With PBEsol on HSE06 geometries, we obtain for a Si–Si defect pair (Si_{Al}–Si_{Al}) in θ-aluminium oxide (charge +1, spin 1/2, on the Al site with 4 O at a mean 1.77 Å and the Al site with 4 O at a mean 1.77 Å, about Cs symmetry, nucleus: Al with 6 O at 1.86 to 2.00 Å, 3.31 Å from the atom with the most spin) (remark: this charge is never the stable one; the isotropic part lacks core polarization) an isotropic component of the aluminum-27 hyperfine interaction of 87.7 MHz and a ²⁷Al anisotropic hyperfine constant b (A∥ = a + 2b) of 4.03 MHz. With r²SCAN on HSE06 geometries, we obtain for a Zn–Ti defect pair (Zn_{Al}–Ti_{Al}) in wurtzite aluminum nitride (space group No. 186) (charge -1, spin 1/2, about Cs symmetry, nucleus: Al with 4 N at 1.87 to 1.91 Å, 3.19 Å from the atom with the most spin, mean of 2 alike) (remark: the isotropic part lacks core polarization) an isotropic component of the aluminum-27 hyperfine interaction of 10.8 MHz and a ²⁷Al anisotropic hyperfine constant b (A∥ = a + 2b) of 1.02 MHz.